Computed values

crystal & space group & case & theory & remark & highest optical phonon frequency at Γ [cm-1] \\
\hline
rhombohedral Pd3Se5Te & No. 146 & - & rVV10 & without LO-TO splitting & 200 \\
tetragonal BaC2Fe2 & No. 139 & +3% biaxial strain in the (001) plane, other dimensions held & MACE-MPA-0 (machine-learned potential) & without LO-TO splitting & 537 \\
cubic Ca4Pt & No. 221 & - & vdW-DF3-opt2 & without LO-TO splitting & 224 \\
cubic Ag2ScY & No. 225 & - & r²SCAN & without LO-TO splitting & 180 \\
monoclinic GaIn2N4Y & No. 6 & - & HSE06 & without LO-TO splitting & 653 \\
tetragonal Be2S4SeZn3 & No. 119 & - & MACE-MPA-0+D3(BJ) (machine-learned potential) & without LO-TO splitting & 560 \\
orthorhombic ordered In0.6Al0.4P0.8Sb0.2 & No. 44 & +1.6% uniaxial strain along [100] & PBEsol & without LO-TO splitting & 394 \\
trigonal O6SnTi2 & No. 162 & - & MACE-MPA-0 (machine-learned potential) & without LO-TO splitting & 712 \\
cubic InIr2Sc & No. 225 & - & r²SCAN & without LO-TO splitting & 257 \\
trigonal GaPt2Zn2 & No. 164 & - & PBEsol & without LO-TO splitting & 224 \\
orthorhombic PtSe4Sn & No. 74 & - & PBEsol & without LO-TO splitting & 230 \\
trigonal LiSe2Zr & No. 164 & -1.5% uniaxial strain along [0001] & r²SCAN & without LO-TO splitting & 337 \\